Calculated properties

| Crystal | Symmetry | System | Functional | Remark | Result |
|---|---|---|---|---|---|
| digallium tetrabromide | P-3m1 | - | BEEF-vdW | - | mean density of states in a window of roughly ±0.2 eV centred on E_F 1.148 states/eV per atom; average v_F 1.976 10⁵ m/s; modulus of rigidity (Hill average) 3.60 GPa; E_Hill 9.84 GPa; ΔE relative to Cm 264.4 meV per atom; Poisson's ratio (Voigt–Reuss–Hill average) 0.368 |
| MgSc3Ni2 | P4/mmm | - | PET-OMat-S (machine-learned potential) | - | modulus of rigidity (Hill average) 35.07 GPa; E_Hill 90.34 GPa; c11 131.2 GPa; c12 50.33 GPa; c13 53.80 GPa; c33 79.62 GPa |
| HfTa2VC3 | R3m | - | PET-OMat-S (machine-learned potential) | - | min. optical phonon freq. at Γ (imag. as negative) 76.20 cm^-1 |
| RuRh3Co2 | P3m1 | - | rSCAN | - | theoretical energy band gap 0.00 eV |
| CoPtSi2 | Pmc21 | - | DFT (PBEsol) | - | Debye characteristic temperature from elastic data 454.6 K |
| wolframite-type gallium orthotantalate | P2/c | +3% biaxial strain in the (001) plane | MACE-MPA-0+D3(BJ) (machine-learned potential) | - | volume per atom 11.2 Å³ per atom |
| VMnFeMg | F-43m | - | DFT (PBEsol) | doubtful; without LO-TO splitting | highest-frequency Γ mode without LO–TO splitting 380 cm^-1 |
| MgMnO2 | P21/m | +2.25% shear strain between [100] and [010] | DFT (PBEsol) | doubtful: two programs disagree under PBEsol | hole conductivity effective mass (directional harmonic mean) 5.640 m₀ |
| tetragonal zircon BiVO4 | I41/amd | +1.6% biaxial strain in the (100) plane, other dimensions held | hybrid DFT (HSE06) | - | theoretical energy band gap 4.01 eV |
| Pd3NiAu2 | P4/mmm | on the lattice of Pd3NiCu2 | DFT (r2SCAN) | - | net magnetic moment μ 0.23 μB/atom |
| SrRu2Ga5 | Immm | +4.5% shear strain between [010] and [100] | PBEsol+DMFT | - | largest local d moment surviving at long times in the paramagnet 0.095 Bohr magnetons; maximum short-time (τ = 0) d-shell moment 1.431 Bohr magnetons; ratio of the quasiparticle effective mass to the band mass 1.092 |
| La2CuN3 | Immm | - | hybrid DFT (HSE06) | - | largest atomic spin magnetic moment 0.117 Bohr magnetons |